Calculations on C12H16B2Mg in P2_1/c with r2SCAN+rVV10 yield a field gradient Vzz (Mg) of -1.66 ×10²¹ V/m², a field gradient's asymmetry (Mg) of 0.43, a quadrupole coupling size (Mg) of 7.97 MHz, a highest NQR line (Mg) of 2.31 MHz, a field gradient Vzz (B) of 3.17 ×10²¹ V/m² and a field gradient's asymmetry (B) of 0.05.
With r2SCAN, we obtain for V2CrNiIr2Al2 in P-4m2 a field gradient Vzz (V) of -1.55 ×10²¹ V/m², a field gradient's asymmetry (V) of 0.76, a quadrupole coupling size (V) of 1.95 MHz, a highest NQR line (V) of 0.392 MHz, a field gradient Vzz (Cr) of -0.30 ×10²¹ V/m² and a field gradient's asymmetry (Cr) of 0.00.
Calculations on RbCeHg2I8 in P-1 with r2SCAN+U yield a field gradient Vzz (Rb) of -3.49 ×10²¹ V/m², a field gradient's asymmetry (Rb) of 0.21, a quadrupole coupling size (Rb) of 11.3 MHz and a highest NQR line (Rb) of 5.67 MHz.
Calculations on ScNiBC in P4/nmm with r2SCAN yield a field gradient Vzz (C) of -1.74 ×10²¹ V/m² and a field gradient's asymmetry (C) of 0.00.